Computed values

(100)-oriented In₂TeS₄ surface (space group No. 87), 10.9 Å thick by WC => CBM depth below vacuum 4.56 eV
Rb2CaBr4 (space group C2/m), (100) surface, 12.2 Å film by DFT-LDA => CBM depth below vacuum 2.18 eV
(100)-oriented Ag₂GeS₃ surface (space group No. 44), 7.6 Å thick by DFT-LDA => CBM depth below vacuum 4.55 eV
(100)-oriented tetragonal KBH₄ surface, 4.6 Å thick by HSE06 hybrid DFT => CBM depth below vacuum 0.99 eV
(11-20)-oriented CdHg₂ZnS₄ surface (space group No. 156), 4.0 Å thick by r2SCAN+rVV10 => CBM depth below vacuum 3.89 eV
Hf₂TiS₅Se, neutral antisite Se on the S sublattice (site 2 of 5) in a sheet, supercell size: 27 atoms by r2SCAN+D3(BJ)-ATM => CBM depth below vacuum 5.50 eV
GeO2 (space group Pnma), (100) surface, 4.8 Å film by revTPSS => CBM depth below vacuum 4.37 eV
GaAl4As2Sb3 (space group Cm), (010) surface, 6.3 Å film by GGA-PBEsol => CBM depth below vacuum 4.99 eV
As₂O₃, two-dimensional structure by GGA-PBEsol => CBM depth below vacuum 2.41 eV
(100)-oriented SrS₃ surface (space group No. 41), 16.9 Å thick by optB88-vdW => CBM depth below vacuum 3.80 eV
(110)-oriented Ba₂AuP surface (space group No. 225), 11.0 Å thick by HSE06 hybrid DFT => CBM depth below vacuum 2.19 eV
LiBaGaP2 (space group C2/m), (100) surface, 5.4 Å film by HSE06 hybrid DFT => CBM depth below vacuum 2.46 eV
(010)-oriented ScAuSnS₂Se surface (space group No. 63), 21.0 Å thick by GGA-PBEsol => CBM depth below vacuum 4.15 eV
Rb2MoO2S2 (space group C2/c), (001) surface, 12.7 Å film by HSE06 hybrid DFT => CBM depth below vacuum 2.94 eV
(010)-oriented YAsS surface (space group No. 62), 7.5 Å thick by DFT-LDA => CBM depth below vacuum 4.59 eV
(100)-oriented CsAlTe₂ surface (space group No. 15), 11.1 Å thick by r2SCAN meta-GGA => CBM depth below vacuum 2.61 eV
(11-20)-oriented CaZnPH surface (space group No. 186), 9.9 Å thick by HSE06 hybrid DFT => CBM depth below vacuum 2.58 eV
(010)-oriented Sr₆SeTe₅ surface (space group No. 12), 13.9 Å thick by HSE12s => CBM depth below vacuum 2.48 eV
(100)-oriented K₂CaBr₄ surface (space group No. 12), 18.3 Å thick by GAM => CBM depth below vacuum 1.84 eV
scrutinyite (PbO₂), (010) surface plane, 14.8 Å thick by r2SCAN meta-GGA => CBM depth below vacuum 7.20 eV
Cd2HgSSe2 (space group P3m1), (11-20) surface, 4.3 Å film by GGA-PBEsol => CBM depth below vacuum 3.98 eV
(100)-oriented Cs₅H₄Br surface (space group No. 12), 13.2 Å thick by HSEsol => CBM depth below vacuum 0.58 eV
AsS2 (space group C2), sheet, 1 layer by rVV10 => CBM depth below vacuum 3.80 eV
Mg2V3O8 (space group C2/m), (100) surface, 4.9 Å film by r2SCAN meta-GGA => CBM depth below vacuum 2.55 eV
HgMgTe2 (space group R3m), (11-20) surface, 9.2 Å film by revTPSS => CBM depth below vacuum 3.96 eV
HgGeS, film, in (11-20) orientation,, ca. 9 Å thick, outermost germanium exchanged for lead by r2SCAN meta-GGA => CBM depth below vacuum 3.43 eV
CaSn₂O₃ (space group No. 62), two-dimensional structure, number of layers: 1 by HSE06+D3 => CBM depth below vacuum 2.37 eV
(110)-oriented Ga₂GeS surface (space group No. 122), 15.8 Å thick by HSEsol => CBM depth below vacuum 3.81 eV
(100)-oriented In₅AsSb₄ surface (space group No. 82), 5.1 Å thick by HSE06 hybrid DFT => CBM depth below vacuum 4.12 eV
NaBaAgSnSe4 (space group I-4), (100) surface, 3.7 Å film by GGA-PBEsol => CBM depth below vacuum 3.91 eV
(11-20)-oriented LaNiSb surface (space group No. 194), 4.4 Å thick by r2SCAN meta-GGA => CBM depth below vacuum 3.57 eV
Ca₂SCl₂ (space group No. 166), two-dimensional structure, number of layers: 3 by r2SCAN+D3(BJ) => CBM depth below vacuum 3.23 eV